At the PBEsol level, Sr2AgGaI in R3m shows a formation energy of -0.81 eV/atom. When Mg3(PO4)2 (P21/c) is measured, the formation enthalpy is -3780.7 kJ/mol, or -3.0142 eV/atom (298 K). At the r2SCAN level, Mg3(PO4)2 in R3 shows a formation energy of -2.77 eV/atom. At the optB86b-vdW level, tetradymite-type Hf2PTe2 shows a formation energy of -1.05 eV/atom. According to r²SCANh, CuCrF6 in R-3 has a formation energy of -2.46 eV/atom. According to r2SCAN, RbTaAs2 in I-42d has a formation energy of -0.34 eV/atom. At the r²SCAN+rVV10 level, Li4CeSn2 in R-3m shows a formation energy of -0.52 eV/atom. According to r²SCAN+D4, TeCl2 in C2 has a formation energy of -0.45 eV/atom. According to r2SCAN, Y2BiTh2O6 in I4/mmm has a formation energy of -3.61 eV/atom. At the vdW-DF-cx level, K4H3(OH) in Cm shows a formation energy of -0.63 eV/atom. At the r2SCAN level, Rb2BaBiH in P4/mmm shows a formation energy of -0.61 eV/atom. According to r2SCAN, ReAlSi in I4mm has a formation energy of -0.51 eV/atom. At the r²SCAN+rVV10 level, Hg3SiS2F6 in P-3m1 shows a formation energy of -1.99 eV/atom. According to r2SCAN, PbBrCl in R-3m has a formation energy of -1.21 eV/atom. According to r²SCAN+rVV10, Mg2GePCl5 in P3m1 has a formation energy of -1.64 eV/atom. At the PBEsol level, Dy2Rh2CdBi2 in P-4m2 shows a formation energy of -0.55 eV/atom. According to HSE06, Al2O2(O2) in C2/m has a formation energy of -2.43 eV/atom.